Calculated properties

[PBEsol ΔSCF on HSE06 geometries] monoclinic HfO2(001) on amorphous SiO2, Hf atom (bonded to 6 O at 1.94 to 2.58 Å; 2.3 Å from the defect's centre; 1.0 Å into the monoclinic HfO2 from the interface) at an O vacancy (charge 0; 2.6 Å into the monoclinic HfO2 from the interface) in a stack (remark: atoms' shifts narrowly missed their lab check; one small model of the interface; the frozen core made Hf's shifts 21% too large in test molecules): ΔBE of Hf 4f (reference: mean line inside monoclinic HfO2, defect absent) = -0.55 eV, Hf 4f binding-energy shift excluding final-state screening, referenced to the average inside monoclinic HfO2 without the defect = -0.40 eV, final-state binding-energy shift ΔE_final of Hf 4f w.r.t. the interior average of pristine monoclinic-phase HfO2 = -0.15 eV
[r2SCAN+rVV10] clean tungsten (110) surface, bis(cyclopentadienyl)cobalt adsorbed, supercell area of 1.13 nm² (remark: the adsorbed molecule has a nearly broken bond): adsorption energy for molecular (undissociated) adsorption, negative if favorable = -4.17 eV
[B2GP-PLYP-D3(BJ)//ωB97X-D3(BJ)] gas-phase dissociative ionization e⁻ + THF → C4H7O (SMILES [CH]1CCCO1) + H⁺ + 2 e⁻, parent molecule: tetrahydrofuran (remark: this method's mean absolute error is over its lab check's limit): thermochemical reaction threshold ΔE(0 K) = 17.42 eV
[r2SCAN+rVV10] polar orthorhombic (Pca21) ZrO2 with Al on 6.25% of the cation sites and compensating vacancies on 1.56% of the O sites, (111) film, equibiaxial strain -1%, one SQS realization, cell contents Zr30Al2O63 (remark: the polar phase is strongly distorted): average Z*_Born(Al) = 3.36 e, average Z*_Born(Zr) = 5.33 e, average Z*_Born(O) = -2.64 e
[r2SCAN on HSE06 geometries] 4H-SiC, boron–fluorine defect pair (B_C–F_i), 4H polytype, charge +1, spin 1/2, on the quasi-cubic site of C, about Cs symmetry, nucleus: C with 4 Si at 1.84 to 1.91 Å, 2.92 Å from the atom with the most spin (remark: in a test radical the isotropic part was over 25% off the all-electron value): A_iso(¹³C) = 31.0 MHz, axial component b of the carbon-13 hyperfine tensor (A∥ = a + 2b) = 11.4 MHz
[RPBE ΔSCF on r2SCAN+rVV10 geometries] adsorbate-free Rh(111), O atom (in MoO2; bonded to Mo) of the adsorbed product of the step MoO2Cl* → MoO2* + Cl* (earlier: MoO2Cl2 dissociates at its bond to Cl), surface coverage 1.01 nm⁻² (remark: not checked against measurements; the product may have lower forms): chemical shift of the oxygen 1s binding energy relative to oxygen bonded to molybdenum in MoO2Cl2 vapour, corrected by adding the work function of the adsorbate-free surface = -4.24 eV
[rev-vdW-DF2//r2SCAN+rVV10] amorphous SiO2 with 4.1 OH per 100 Å² of surface, (1,3-cyclohexadiene)(p-cymene)ruthenium adsorbed on a full inhibitor layer of bis(dimethylamino)dimethylsilane (bound by SiMe2(NMe2)2 + H* → SiC4H12N* + C2H7N; 2.1 per nm²), less one molecule per cell,, supercell area of 1.45 nm² (remark: not checked against measurements; one patch of a glass that a learned potential made; the reference layer relaxed to a lower form; the slab has a lower form): adsorption energy for molecular (undissociated) adsorption, negative if favorable = -0.85 eV
[r²SCAN] amorphous mixed oxide of indium, gallium and zinc in the atomic proportions 3:1:2, O atom (bonded to 1 In and 3 Zn; to 1 In and 4 Zn without the defect; 2.88 Å from the defect) at an O vacancy holding one H (charge +1; as H on metal; the missing O was bonded to 2 In, 1 Ga and 1 Zn; nearest metals In at 2.0 Å, In at 2.2 Å, Ga at 2.3 Å, Zn at 2.9 Å and Ga at 3.3 Å) (remark: not checked against measurements; a learned potential made the glass; without the cell's charged background, about 0.2 eV higher per unit of positive charge; with the core hole its sign may differ): O 1s BE shift (initial state only) vs. mean O BE of the defect-free film = -0.12 eV, change in the atom's initial-state O 1s binding energy on introducing the defect = 0.01 eV
[rev-vdW-DF2//r2SCAN+rVV10] AlOF in amorphous form, reaction Al(OCH3)2* + F* + CH3OH(g) → Al(OCH3)3* + HF(g) at a top Al atom (originally bonded to 4 F and 2 O), restructured surface, 1.39 nm² supercell (remark: not checked against measurements; one site of one small amorphous model): reaction energy of ligand uptake = 0.33 eV
[rev-vdW-DF2//r2SCAN+rVV10] 2×1-reconstructed Si0.5Ge0.5(100) surface, one H per dimer atom, etch step H(g) → H (on its neighbour Si), with the surface's Si-Si parted (the first reaction of H• near the Ge-Si dimer bond of (*Ge)2(*SiH)GeH), cell area 1.22 nm² (remark: not checked against measurements; one random arrangement of the alloy): energy change from the separated reactants to the product = -1.13 eV
[rev-vdW-DF2] Ir(EtCp)(cod) adsorbed on Ir(111) precovered with 3.7 NH per nm², 1.61 nm² cell, cod: 1,5-cyclooctadiene (remark: the search may have missed a lower arrangement of the layer): q_ads (Bader) = 0.00 e, work function shift upon adsorption = -0.16 eV, largest harmonic frequency of the adsorbed species = 3142 1/cm
[optB88-vdW on rev-vdW-DF2 geometries] (-111) face of bare monoclinic HfO2, ordered monolayer of the carboxylic acid C3H6O2 (R-COOH → RCOO* + H*, R = ethyl, H* on a surface anion), molecules packed at 2.29 per nm², 1 to a cell (remark: this kind of calculation missed its lab check; such changes were mostly too negative): change in work function after coating, taken as the vacuum-level step with band bending neglected = -1.42 eV
[scalar-relativistic ωB97M-V] C + Pt system (two neutral atoms in free space), b = 0 trajectory on the lowest electronic state found, as a function of relative translational energy (remark: not checked against measurements; lacks spin-orbit coupling, which matters here): closest-approach distance at 1 eV = 1.291 Å, closest-approach distance at 3 eV = 1.256 Å, closest-approach distance at 10 eV = 1.169 Å, closest-approach distance at 30 eV = 1.033 Å, closest-approach distance at 100 eV = 0.840 Å
[r2SCAN+rVV10] O3-adsorbed hydroxylated wurtzite ZnO(0001) slab with 5.6 bridging OH/nm², 0.92 intact molecules per nm² (remark: the gap nearly closes, so it's sensitive to the cell and method; the slab has an unscreened polarization field; a bond of the surface opens): surface distortion energy = 0.78 eV, ΔE_def of the adsorbate = 0.41 eV, interaction energy of the deformed adsorbate and surface = -2.69 eV, nonlocal dispersion contribution to the adsorption energy = -0.21 eV, adsorption ΔZPE = 0.02 eV, highest adsorbate harmonic frequency = 1033 1/cm
[r2SCAN+rVV10//rev-vdW-DF2] CHCCH adsorbed on Mo(111) (remark: the same calculation in rev-vdW-DF2 missed its lab check): formation energy relative to CH4(g) and H2(g) = 2.62 eV
[PBEsol] RuSi (space group Pm-3m), randomly distributed Ru vacancies, defect-to-lattice-site ratio 6.1:100, corresponding to 12% of the ruthenium positions: g(EF), electronic density of states per atom at the Fermi level = 0.23 states/(eV atom)